First-principles data

When orthorhombic zinc tin nitride (ZnSnN2) in Pmc21 is calculated with r²SCAN+rVV10, the phononic thermal conductivity κ_ph parallel to the crystallographic a axis at 300 K from the BTE at the r2SCAN level is 64.85 W/m·K, the lattice thermal cond. κ_latt ∥ b (T = 300 K, r2SCAN, Boltzmann eq.) is 49.03 W/m·K, the phonon thermal conductivity along the c axis at 300 K from r2SCAN Boltzmann transport calculations is 54.60 W/m·K, the phonon MFP at 50% of cumulative κ_L at 300 K from the Boltzmann transport equation with r2SCAN is 217.4 nm, the mean κ_lat at 300 K with no phonon–isotope scattering (r2SCAN phonon BTE) is 66.71 W/m·K and the Γ_4ph/Γ_total of heat-carrying phonons at 300 K (r2SCAN, BTE) is 6.0 %.

We ran rev-vdW-DF2 on trigonal dihafnium selenide (Hf2Se) in P-3m1 and found that its crystal density is 11.61 g/cm³, its formation energy ΔE_cp relative to the most competing phases is 69 meV/atom and its density of states at the Fermi level is 0.32 per eV per atom.

We ran Boltzmann equation in r²SCAN on monoclinic CaAlSiO4F in C2/c and found that its Wigner coherence term as a fraction of the total lattice thermal conductivity at 300 K (r2SCAN, Boltzmann transport) is 8.92 %, its κ_ph anisotropy ratio (max/min, 300 K, r2SCAN-BTE) is 1.64, its smallest eigenvalue of the κ_L tensor at 300 K (r2SCAN-BTE) is 5.70 W/m·K, its average relative linewidth ⟨Γ/ω⟩ at 300 K from the r2SCAN phonon Boltzmann equation is 1.81 % and its r2SCAN direction-averaged lattice thermal conductivity κ_L at 300 K is 7.38 W/m·K.

We ran r²SCAN+rVV10 on rhombohedral ordered SrThAs1.5P0.5 in R-3m and found that its volume per atom is 29 Å³ per atom.

When the (212) facet of tetragonal HfNb2Sn in P42/mmc is calculated with PBEsol, the surface energy per unit area is 1.9 J/m^2.

When monoclinic MgNiP2O7 in P21 is calculated with r²SCAN+U, with HSE06's ε∞, the highest longitudinal piezoelectric g constant is 73.3 mV m/N, the maximum electromechanical coupling coefficient k_t² is 2.3 %, the maximum thickness-shear electromechanical coupling coefficient k² is 3.2 % and the max. harvester FoM e31,f²/ε is 2.3 GPa.

We ran r2SCAN on the (001) facet of monoclinic BaSnIr2O6 in C2/m and found that its E_vac − E_VBM is 1.5 eV.

When Hf5BN4 in I4/m is calculated with r2SCAN, the formation enthalpy is -1.7 eV atom⁻¹.